First-principles data

| formula | space group | theory | enthalpy of formation [eV/atom] |
|---|---|---|---|
| Ag3PtSbTe4 | Pca21, #29 | r²SCAN+rVV10 | -0.15 |
| ZrTiGe2N5 | P21/m, #11 | DFT-r2SCAN | -0.91 |